{"formula": "InB2N3", "sg": "P3m1", "case": "-3.6% uniaxial strain along [0001]", "xc": "HSEsol", "computed E_g^dir [eV]": 1.549}
{"formula": "SnGe3Se2S2", "sg": "Pm", "xc": "GLLB-SC", "m_h* (harmonic average over directions) [m₀]": 0.425}